Simulation summary

| formula | symmetry | system | method | remark | result |
|---|---|---|---|---|---|
| CuAuZnGeSe₄ | I4̄, No. 82 | in the CuAuZnGeS₄ lattice | DFT (r2SCAN) | - | average nearest-neighbor distance 2.317 Å; Se-site bond length averaged over the 4 nearest neighbours 2.345 Å |
| Y₃AlO | Pm3̄m, No. 221 | - | PET-OMAD-S (machine-learned potential) | without LO-TO splitting | highest optical phonon frequency at Γ 445 cm⁻¹ |
| MgGaAlSeSTe2 | P1 | - | DFT (r2SCAN) | doubtful: two programs disagree under PBEsol | electron effective mass 0.48 m_e |
| IrPdO₄ | Cmmm, No. 65 | - | DFT (r2SCAN) | - | volume 10.8 Å³/atom |
| Ti₃TaIn₂ | P3̄m1, No. 164 | - | PET-MAD-S 1.6 (machine-learned potential) | - | Hill-averaged shear modulus GH 58.15 GPa; polycrystalline Young's modulus (Hill) 150.1 GPa; elastic constant C11 202.4 GPa; elastic constant C12 94.21 GPa; elastic constant C13 63.43 GPa; elastic constant C33 225.8 GPa |
| CuHg₂GaSe₄ | I4̄, No. 82 | +0.75% [110]/[001] shear strain | HISS+SOC | - | computed band gap Eg 0.85 eV |
| GeSi₅ | I4̄m2, No. 119 | at a pressure of 3 GPa | hybrid DFT (HSE06) | - | computed direct gap Eg,dir 1.150 eV |
| Mg₂C₃ | C2/m, No. 12 | - | HSEsol | - | computed band gap Eg 2.40 eV |